Crystal, Symmetry, Case, Functional, Remark, Result
Sc2Ge2Te5, P-3m1, (0001) in-plane biaxial strain of -3%, rVV10, -, mean electron mass 0.74 m_e
MoRu3, Pm-3m, -, r²SCAN+rVV10, -, elastic constant C44 237.7 GPa; Poisson's ratio (Hill average) 0.272; longitudinal speed of sound in a polycrystal 6.878 km/s; transverse speed of sound in a polycrystal 3.848 km/s; elastic Debye temperature 529.3 K
WSiC2, P3m1, -, AM05, -, volume 11.5 Å³/atom
Zn3Hf, P63/mmc, -, PBE, doubtful: the cell isn't fully relaxed, volume 16.2 Å³/atom
LaNi2Si2, I4/mmm, -, r²SCAN, -, density of states within about 0.2 eV of the Fermi level 0.703 states/eV per atom
Ga4Ni, I4/mmm, -, PET-OMat-S (machine-learned potential), -, highest zone-centre vibration of the computed cell 245.2 cm⁻¹
ordered Ge0.5Si0.5O2, P1, "ordering with P1 symmetry, 25% of pairs unlike", vdW-DF-C09, doubtful: it includes the strain energy of another functional's geometry, energy relative to the C2 order with 75% unlike pairs -22.94 meV/atom
Ge2Si5C5, Cm, strained +2.25% in shear between [010] and [100], rVV10, -, calculated band gap 0.00 eV
YScN2, P4/mmm, +1.6% uniaxial strain along [110], PBE, -, mean transverse strain -0.323 %
Ba2ZrTiO6, Amm2, +1% uniaxial strain along [100], GLLB-SC, doubtful, mean electron mass 1.04 m_e
Al4NPAs2, P-42m, -, GFN1-xTB (tight binding), -, volume 18.9 Å³/atom
BiSbN2Cl2, Cmmm, at 4.5 GPa, PBE, -, calculated band gap 0.00 eV